DFT results

1. HfFePb (Pnma): BLYP (remark: doubtful: the average over energy may be far from the value at the Fermi level itself, and can even change the other way) mean density of states in a window of roughly ±0.4 eV centred on EF 0.828 states/eV per atom
2. In2Al4N5Sb (P3m1): WC mean density of states in a window of roughly ±0.4 eV centred on EF 0.122 states/eV per atom